Within PET-MAD-S 1.6 (machine-learned potential), magnesite (magnesium carbonate) (-0.8% biaxial strain in the (10-10) plane) is found to have an energy relative to the unstrained structure of 0.833 meV per atom and an average in-plane stress (tensile positive) of -1.846 GPa.